DFT results

We ran LDA on tetragonal (P42/nmc) Hf0.5Zr0.5O2 co-doped with 12.5 at.% Gd and 12.5 at.% Nb (cation basis) (stress-free, one quasi-random Hf12Zr12Gd4Nb4O64 cell) (remark: not checked against measurements) and found that its shortest pseudocubic lattice parameter is 5.059 angstrom, its intermediate pseudocubic lattice parameter is 5.072 angstrom and its longest pseudocubic lattice parameter is 5.122 angstrom.
When antipolar orthorhombic Pbca Hf0.5Zr0.5O2 (clamped to the polar phase's (001) plane at -1% biaxial strain, in its own lowest orientation, one quasi-random Hf16Zr16O64 cell) is calculated with LDA (remark: not checked against measurements), the shortest pseudocubic lattice parameter is 4.947 angstrom, the intermediate pseudocubic lattice parameter is 5.042 angstrom and the longest pseudocubic lattice parameter is 5.146 angstrom.
When ZrO2:Gd,Ce (antipolar Pbca, Gd = 6.25% of cations, Ce = 3.12% of cations, compensating V_O = 1.56% of O sites) (stress-free, one quasi-random Zr29Gd2CeO63 cell) is calculated with r²SCAN (remark: not checked against measurements), the shortest pseudocubic lattice parameter is 5.088 angstrom, the intermediate pseudocubic lattice parameter is 5.150 angstrom and the longest pseudocubic lattice parameter is 5.292 angstrom.
When tetragonal (P42/nmc) HfO2 with Y on 6.25% of the cation sites and compensating vacancies on 1.56% of the O sites (clamped to the polar phase's (111) plane at +1% biaxial strain, in its own lowest orientation, one quasi-random Hf30Y2O63 cell) is calculated with PBEsol (remark: not checked against measurements; the tetragonal cell is distorted, and is tetragonal only on average), the shortest pseudocubic lattice parameter is 5.081 angstrom, the intermediate pseudocubic lattice parameter is 5.087 angstrom and the longest pseudocubic lattice parameter is 5.173 angstrom.
When tetragonal (P42/nmc) HfO2 co-doped with 6.25 at.% Sc and 6.25 at.% Ta (cation basis) (stress-free, one quasi-random Hf28Sc2Ta2O64 cell) is calculated with r²SCAN (remark: not checked against measurements; the tetragonal cell has distorted in this method), the shortest pseudocubic lattice parameter is 5.062 angstrom, the intermediate pseudocubic lattice parameter is 5.064 angstrom and the longest pseudocubic lattice parameter is 5.200 angstrom.
We ran PBEsol on tetragonal (P42/nmc) Hf0.5Zr0.5O2 with Y on 12.5% of the cation sites and compensating vacancies on 3.12% of the O sites (clamped to the polar phase's (001) plane at +2% biaxial strain, in its own lowest orientation, one quasi-random Hf14Zr14Y4O62 cell) (remark: not checked against measurements; the tetragonal cell is distorted, and is tetragonal only on average) and found that its shortest pseudocubic lattice parameter is 5.064 angstrom, its intermediate pseudocubic lattice parameter is 5.174 angstrom and its longest pseudocubic lattice parameter is 5.350 angstrom.
When Sc-doped m-HfO2 (P21/c), 12.5 cat% Sc, with 3.12% compensating O vacancies (clamped to the polar phase's (001) plane at -2% biaxial strain, in its own lowest orientation, one quasi-random Hf28Sc4O62 cell) is calculated with LDA (remark: not checked against measurements), the shortest pseudocubic lattice parameter is 4.887 angstrom, the intermediate pseudocubic lattice parameter is 5.051 angstrom and the longest pseudocubic lattice parameter is 5.305 angstrom.
We ran r²SCAN on tetragonal HfO2 (P42/nmc) (clamped to the polar phase's (011) plane at -1% biaxial strain, in its own lowest orientation) (remark: not checked against measurements; the tetragonal cell is distorted, and is tetragonal only on average) and found that its shortest pseudocubic lattice parameter is 5.104 angstrom, its intermediate pseudocubic lattice parameter is 5.104 angstrom and its longest pseudocubic lattice parameter is 5.194 angstrom.
When antipolar orthorhombic (Pbca) ZrO2 with Gd on 6.25% of the cation sites, Ge on 3.12% of the cation sites and compensating vacancies on 1.56% of the O sites (stress-free, one quasi-random Zr29Gd2GeO63 cell) is calculated with r2SCAN+rVV10 (remark: not checked against measurements), the shortest pseudocubic lattice parameter is 5.060 angstrom, the intermediate pseudocubic lattice parameter is 5.086 angstrom and the longest pseudocubic lattice parameter is 5.268 angstrom.
When ZrO2 + 3.12 at.% Ca (cation basis), orthorhombic Pbca, antipolar, with 1.56% of O sites empty to balance the dopant charge (clamped to the polar phase's (001) plane at +2% biaxial strain, in its own lowest orientation, one quasi-random Zr31CaO63 cell) is calculated with r2SCAN+rVV10 (remark: not checked against measurements), the shortest pseudocubic lattice parameter is 4.963 angstrom, the intermediate pseudocubic lattice parameter is 5.166 angstrom and the longest pseudocubic lattice parameter is 5.378 angstrom.
When antipolar orthorhombic (Pbca) ZrO2 with Y on 12.5% of the cation sites, Si on 6.25% of the cation sites and compensating vacancies on 3.12% of the O sites (stress-free, one quasi-random Zr26Y4Si2O62 cell) is calculated with r²SCAN (remark: not checked against measurements), the shortest pseudocubic lattice parameter is 5.091 angstrom, the intermediate pseudocubic lattice parameter is 5.137 angstrom and the longest pseudocubic lattice parameter is 5.265 angstrom.
When tetragonal (P42/nmc) HfO2 with Ti on 3.12% of the cation sites (stress-free, one quasi-random Hf31TiO64 cell) is calculated with LDA (remark: not checked against measurements), the shortest pseudocubic lattice parameter is 5.000 angstrom, the intermediate pseudocubic lattice parameter is 5.000 angstrom and the longest pseudocubic lattice parameter is 5.098 angstrom.